Computed values

r²SCAN+rVV10 gives SrRhPdBi2 in #11 a states at the Fermi level per eV per atom of its element (Sr 4d) of 0.40, a states at the Fermi level per eV per atom of its element (Rh 4d) of 0.75, a states at the Fermi level per eV per atom of its element (Pd 4d) of 0.33, a states at the Fermi level per eV per atom of its element (Bi 6s) of 0.066 and a states at the Fermi level per eV per atom of its element (Bi 6p) of 0.53.
r2SCAN predicts that Mg7Ag2Au2 in #44 has a states at the Fermi level per eV per atom of its element (Ag 4d) of 0.021 and a states at the Fermi level per eV per atom of its element (Au 5d) of 0.031.
r2SCAN predicts that Hf4SnSb7 in #6 has a states at the Fermi level per eV per atom of its element (Hf 5d) of 0.37, a states at the Fermi level per eV per atom of its element (Sn 5s) of 0.040, a states at the Fermi level per eV per atom of its element (Sn 5p) of 0.12, a states at the Fermi level per eV per atom of its element (Sb 5s) of 0.025 and a states at the Fermi level per eV per atom of its element (Sb 5p) of 0.18.
r2SCAN gives Hf3NiPt2Zn3 in P-62m a states at the Fermi level per eV per atom of its element (Hf 5d) of 0.91, a states at the Fermi level per eV per atom of its element (Ni 3d) of 0.43, a states at the Fermi level per eV per atom of its element (Pt 5d) of 0.15 and a states at the Fermi level per eV per atom of its element (Zn 3d) of 0.013.